Calculated properties

crystal, symmetry, functional, distance to the next valence band of its spin [eV]
trigonal MnBiTlCl6, P-31c, r2SCAN+U+rVV10, 0.00